C6H2F4 [P21/c] | PET-OMat-S+D3(BJ) (machine-learned potential) (remark: doubtful: it relaxed to a cell whose proportions differ from the given one's by over 8%) | lowest optical phonon at the zone centre (negative if imaginary): 51.11 cm⁻¹
AuIn4Pd2 [C2/m, No. 12] | DFT-HSE06 | lowest optical phonon at the zone centre (negative if imaginary): 60.86 cm⁻¹
Au3Ga2Sr [P6/mmm, No. 191] | PET-OMat-S (machine-learned potential) | lowest optical phonon at the zone centre (negative if imaginary): 11.60 cm⁻¹
GeNiSn2Sr [I4mm, No. 107] | DFT-PBEsol | lowest optical phonon at the zone centre (negative if imaginary): 88.04 cm⁻¹